DFT results

When a (010) slab of InHg2CuS4 (Pmn2_1, No. 31) (terminated by 2 Hg over 2 S) is calculated with r2SCAN, the tensile surface stress τ averaged over in-plane directions is 0.1 N/m.